DFT results

Within r2SCAN, Ti3SiO8 (space group P-4m2) (remark: doubtful: it includes the strain energy of another functional's geometry) is found to have an energy of mixing from SiO2 and TiO2 in the I-42d structure of 11.24 meV/atom.